First-principles data

amorphous Al50Nb50 oxide
functional: r2SCAN+rVV10
remark: a learned potential made the glass
Cahill-Pohl minimum thermal conductivity at 300 K: 1.1 W/(m K)
Cahill-Pohl minimum thermal conductivity at high temperature: 1.2 W/(m K)
longitudinal speed of sound: 5.64 km/s
transverse speed of sound: 3.14 km/s

non-crystalline Ge–As–Sb–Se (23 at.% Ge, 18 at.% As, 18 at.% Sb and 41 at.% Se)
functional: r2SCAN+rVV10
remark: a learned potential made the glass; its conductivities tend to be high
Cahill-Pohl minimum thermal conductivity at 300 K: 0.31 W/(m K)
Cahill-Pohl minimum thermal conductivity at high temperature: 0.31 W/(m K)
longitudinal speed of sound: 2.51 km/s
transverse speed of sound: 1.37 km/s

amorphous Si31As24Se45
functional: r2SCAN+rVV10
remark: a learned potential made the glass; its conductivities tend to be high
Cahill-Pohl minimum thermal conductivity at 300 K: 0.33 W/(m K)
Cahill-Pohl minimum thermal conductivity at high temperature: 0.34 W/(m K)
longitudinal speed of sound: 2.71 km/s
transverse speed of sound: 1.51 km/s

amorphous As11Ge11Se78
functional: r2SCAN+rVV10
remark: a learned potential made the glass; its conductivities tend to be high
Cahill-Pohl minimum thermal conductivity at 300 K: 0.24 W/(m K)
Cahill-Pohl minimum thermal conductivity at high temperature: 0.24 W/(m K)
longitudinal speed of sound: 2.04 km/s
transverse speed of sound: 1.08 km/s